Calculated properties

## BiCuSeO (space group P4/nmm, #129), (100) facet, 7.9 Å slab
r²SCAN results
electron affinity: 3.71 eV

## ordered HfGe0.5Si0.5O4 (space group I-4m2, #119)
SevenNet-l3i5 (machine-learned potential) results
volume: 11.4 Å³/atom

## ordered Ge0.5Si0.5O2 (space group Cmmm, #65), (010) facet, 6.1 Å slab
PBEsol results
mean distance to the nearest neighbour: 1.778 Å
distance between the film's outermost nuclei: 5.599 Å
shortest distance between two atoms: 1.689 Å

## NaHS, thin (100)-oriented layer, thickness ≈ 11 Å, indices referred to the ordered cell
LDA results
ionization potential: 5.17 eV